Simulation summary

compound; symmetry; system; functional; remark; result
Nb2Ti2BiSb; I4mm; -; DFT-HSE06; without LO-TO splitting; highest-frequency Γ mode without LO–TO splitting 293 cm-1
CuAsS2; R3m, No. 160; -; DFT-PBEsol; -; calculated minimum vertical band gap 0.967 eV
Rb2Ag2HfS4; C222, No. 21; -; TPSSh; -; mean atomic volume 28.3 Å3/atom
Zr2Ta2CN3; Imm2, No. 44; -; SevenNet-l3i5 (machine-learned potential); -; compression modulus 215 GPa
ordered LaAs0.5Sb0.5; Imma, No. 74; -; DFT-HSE06; doubtful: it includes the strain energy of another functional's geometry; formation energy per atom -1.64 eV atom⁻¹
ScIrCoGe; F-43m, No. 216; at p = 20 GPa; DFT-r2SCAN; -; "cell parameter a 5.950 angstrom; density 11.63 g/cm3; ⟨dNN⟩ 2.576 angstrom; minimum distance from Ge to its nearest neighbors 2.576 angstrom; maximum first-shell Ge–neighbour separation r_max 2.576 angstrom; relative change in volume ΔV/V0 -8.800 %"
Hf2Co; I4/mcm, No. 140; -; DFT-r2SCAN; -; formation energy per atom -0.23 eV atom⁻¹
magnesium hexafluorotitanate; P-31c, No. 163; uniaxial strain ε = +1.5% along [0001]; DFT-PBEsol; -; "strain energy Es 0.803 meV atom⁻¹; uniaxial stress σ (positive in tension) 1.411 GPa"
ordered Zr0.25Ti0.75Se3; Cm, No. 8; uniaxial strain ε = +1% along [100]; rev-vdW-DF2; -; "density of states N(E) averaged over approximately EF ± 0.4 eV 0.231 states/eV per atom; strain energy Es 0.630 meV atom⁻¹; uniaxial stress σ (positive in tension) 0.945 GPa"
VAu5Ag2; I4/mmm, No. 139; -; DFT-PBEsol; -; "C11 189.0 GPa; C12 130.0 GPa; C13 142.2 GPa; C33 183.7 GPa; C44 67.48 GPa; Poisson's ratio from the Hill-averaged bulk and shear moduli 0.382"
Hf3IrPdIn3; P-6, No. 174; -; optB88-vdW; -; density of states N(E) averaged over approximately EF ± 0.2 eV 0.413 states/eV per atom
Ni3AuSn3; Cm, No. 8; -; DFT-PBEsol; -; "density 10.29 g/cm3; ⟨dNN⟩ 2.548 angstrom; cell parameter a 12.10 angstrom; b-axis lattice constant 4.055 angstrom; cell parameter along the c axis 5.044 angstrom; lattice angle β of the conventional cell 108.2 °"
Fe6Co2PdNi; P4mm; -; MACE-MPA-0 (machine-learned potential); -; "Hill-averaged shear modulus GH 73.65 GPa; Young's modulus (Voigt–Reuss–Hill average) 195.3 GPa; C11 244.0 GPa; C12 142.6 GPa; C13 170.2 GPa; C33 230.5 GPa"
CoPtBr6; C2/m, No. 12; FM; DFT-r2SCAN; -; net magnetization 0.38 μ_B/atom
CrIr3; Pm-3m, No. 221; uniaxial strain ε = +0.75% along [111]; DFT-r2SCAN; -; net magnetization 0.33 μ_B/atom
NbMoIr2Co4; Amm2, No. 38; -; PBEsol+DMFT; -; calculated energy gap 0.00 eV